Calculated properties

Ti5Nb in Amm2; r2SCAN meta-GGA; formation enthalpy: 0.06 eV per atom
triclinic Sn3SbBi3 in P-1; SCAN (remark: doubtful: it includes the strain energy of another functional's geometry); formation enthalpy: 0.06 eV per atom
Ga4NP2As in P3m1; HSE06 hybrid DFT (remark: doubtful: it includes the strain energy of another functional's geometry); formation enthalpy: -0.27 eV per atom
tetragonal hafnium titanium carbide (HfTi4C5) in I4/m; MACE-MPA-0 (machine-learned potential); formation enthalpy: -0.87 eV per atom